| formula | case | functional | remark | adsorption energy before reaction (negative if bound) [eV] |
|---|---|---|---|---|
| Si(100)-(2×1), with one Cl on each dimer atom | etch step (*Si)2SiCl2 + Cl(g) → (*Si)SiCl3 + *Si• (Cl• breaking the Si-Si back bond; once the site has reacted with 1 Cl2), 1.18 nm² cell | rev-vdW-DF2//r2SCAN+rVV10 | not checked against measurements; includes the strain of a crowded layer; without the halogen atom's spin-orbit coupling | -0.58 |